formula  system  theory  bond order between rhodium and chlorine from Wiberg analysis  minimum Rh–water Wiberg bond order  WBI_max(Rh–OH₂)
[RhCl(H2O)5]²⁺ dissolved in water  octahedral, spin multiplicity 1  ωB97M-V/SMD//B3LYP-D4 with no outer waters  0.61  0.27  0.36